Calculated properties

| compound | symmetry | functional | result |
|---|---|---|---|
| TmMg$_7$ | I4/mmm | r2SCAN meta-GGA | density 2.98 g/cm³; states at Fermi level 0.47 per eV per atom |
| Sc$_3$Se | Cmcm | r2SCAN+rVV10 | density 4.21 g/cm³; energy above competing phases 18 meV/atom; cohesive energy 4.75 eV/atom; states at Fermi level 0.60 per eV per atom |
| HfSn9O20 | C2/m | r2SCAN meta-GGA | density 7.14 g/cm³; energy above competing phases 11 meV/atom; cohesive energy 5.14 eV/atom |
| Li$_2$CdTiO$_4$ | I$\bar{4}$2m | r2SCAN meta-GGA | density 4.17 g/cm³; energy above competing phases 58 meV/atom; cohesive energy 4.94 eV/atom |
| YTh2 | P-6m2 | r2SCAN meta-GGA | density 9.47 g/cm³; energy above competing phases 26 meV/atom; cohesive energy 5.31 eV/atom; states at Fermi level 1.24 per eV per atom |
| CuHg$_2$BS$_4$ | I$\bar{4}$ | r2SCAN meta-GGA | density 6.53 g/cm³; energy above competing phases 35 meV/atom; cohesive energy 3.15 eV/atom |
| Y3Cu9Al2 | Immm | r2SCAN meta-GGA | density 6.64 g/cm³; energy above competing phases 42 meV/atom; cohesive energy 4.18 eV/atom; states at Fermi level 0.47 per eV per atom |
| Sr$_2$CuAl$_7$ | P4mm | r2SCAN meta-GGA | density 3.37 g/cm³; energy above competing phases 7 meV/atom; cohesive energy 3.55 eV/atom; states at Fermi level 0.27 per eV per atom |